Computed values

SevenNet-0+D3(BJ) (machine-learned potential) run on ordered Rb0.4K0.6Cl in C2/m, monoclinic, (001) biaxial strain, ε∥ = +2%, ε⊥ = 0 finished: E(ε) − E(0) = 3.286 meV atom⁻¹, mean in-plane stress (negative in compression) = 0.876 GPa
MACE-MPA-0 (machine-learned potential) run on GaB5As6 in Pmm2, orthorhombic, -1% strain applied along the [001] axis finished: E(ε) − E(0) = 0.562 meV atom⁻¹, uniaxial tensile stress (negative in compression) = -1.183 GPa